First-principles data

PBEsol ΔSCF on r²SCAN+rVV10 geometries gives a surface Co atom (bonded to H and 9 Co, and to Si of the adsorbate; 0.1 Å above the adsorbate-free surface's top heavy atom; one of 3 alike) beside reacted SiH3(NiPr2) (split into C6H15NSi (on Co) and 2 × H (on Co)) on bare Co(0001) slab (surface coverage 1.19 nm⁻²) (remark: its lab check passed, but had no case like this; other products may be lower; about the mean of a spin-split line) a Co 2p3/2 CLS relative to the substrate component of -0.03 eV.
PBEsol ΔSCF on r²SCAN+rVV10 geometries gives a surface Co atom (bonded to 7 Si, and to Si of the adsorbate; 0.5 Å below the adsorbate-free surface's top heavy atom) beside intact adsorbed SiCl2 on Si-terminated bare CoSi2(111) surface (outermost trilayer Si-Co-Si) (surface coverage 0.91 nm⁻²) (remark: its lab check passed, but had no case like this) a Co 2p3/2 CLS relative to the substrate component of 0.00 eV.